First-principles data

single Ga atom on freestanding monolayer 1H-WSe2 with one W and three adjacent Se atoms removed from the upper face by RPBE on r²SCAN+rVV10 geometries (remark: not checked against measurements; leaving the opening costs more) => energy barrier for passing through the monolayer from its lowest-energy site 0.91 eV
Ga adatom on free-standing 1L 1H-MoTe2 with one V_Mo point defect by r²SCAN+rVV10 (remark: not checked against measurements; the highest hop lies on one face, not in the crossing; assumes that the spin changes freely; leaving the opening costs more) => energy barrier for passing through the monolayer from its lowest-energy site 2.07 eV
single Zn atom on suspended single-layer GaSe with one V_Se in the top face by r²SCAN+rVV10 (remark: not checked against measurements; a lower state that displaces an atom of the sheet isn't counted) => energy barrier for passing through the monolayer from its lowest-energy site 1.85 eV
one Cd atom on free-standing monolayer 1T-SnS2 with one S vacancy in the upper face by RPBE on r²SCAN+rVV10 geometries (remark: not checked against measurements; may not be converged; a lower state that displaces an atom of the sheet isn't counted) => energy barrier for passing through the monolayer from its lowest-energy site 1.11 eV